intermetallic YZr2Ru3 [#123], pair: Y Zr / PET-MAD, in a cluster expansion on structures that the potential relaxed and DFT didn't / order–disorder transition temperature from an MLIP-based cluster expansion: 270 K / temperature for complete loss of chemical long-range order from an MLIP cluster expansion (CE): 280 K / cluster-expansion antisite content at 1000 K based on a machine-learning force field: 66.7 % / chemical ordering energy from a cluster expansion fitted to a machine-learning potential: 11 meV/atom